interstitial N at the metastable form of the coincidence interface of Si-terminated NiSi2(111) with N-terminated TiN(111), one solute atom per 0.88 nm², matched at 7:12 surface cells, rotated by 10.9°, TiN strained by -2.8% and -2.8% by DFT-r2SCAN (remark: not checked against measurements; an idealized interface, with no sites tried inside the TiN; the clean interface may be only metastable; the conductor would break within itself first; the fracture surfaces are metastable) → free-surface segregation energy from an interstitial site in bulk NiSi2 (negative if bound) (solute on the NiSi2 fracture surface) -2.03 eV
interstitial N at the metastable form of the coincidence interface of Si-terminated NiSi2(111) with O-terminated α-quartz SiO2(0001), area per solute 0.88 nm², supercell with 7:4 surface cells, rotation angle 19.1°, in-plane strains in SiO2 of 2.4% and 2.4% by DFT-r2SCAN (remark: not checked against measurements; an idealized interface, with no sites tried inside the SiO2; the partner has distorted; the clean interface may be only metastable; the fracture surfaces are metastable; the conductor would break within itself first; the bare oxygen-rich face may have a lower form) → free-surface segregation energy from an interstitial site in bulk NiSi2 (negative if bound) (solute on the NiSi2 fracture surface) -3.05 eV
interstitial H at the Si-terminated NiSi2(111)/Ta-terminated WC-type TaN(0001) coincidence interface, area per solute 0.88 nm², supercell with 7:12 surface cells, rotation angle 10.9°, in-plane strains in TaN of -1% and -1% by DFT-r2SCAN (remark: not checked against measurements; an idealized interface, with no sites tried inside the TaN; the host has moments that may be an artifact; the conductor would break within itself first) → free-surface segregation energy from an interstitial site in bulk NiSi2 (negative if bound) (solute on the TaN fracture surface) -3.17 eV
interstitial carbon at the coincidence-lattice interface between Si-terminated NiSi2(111) and Si-terminated 3C-SiC(111), area per solute 1.13 nm², supercell with 9:13 surface cells, rotation angle 13.9°, in-plane strains in SiC of 2.9% and 2.9% by DFT-r2SCAN (remark: not checked against measurements; an idealized interface, with no sites tried inside the SiC; the conductor would break within itself first; includes a transfer of charge that parted faces wouldn't have) → free-surface segregation energy from an interstitial site in bulk NiSi2 (negative if bound) (solute on the SiC fracture surface) -2.50 eV